r2SCAN on HSE06 geometries predicts that the Ga_{Si}–Ga_{Si} complex in Si (charge -1, spin 1/2, about D3d symmetry, nucleus: Si with 4 Si at 2.36 Å, 6.54 Å from the atom with the most spin, mean of 6 alike) has a ∫(ρ↑ − ρ↓) dV over the atom's Voronoi cell of 0.002 electrons.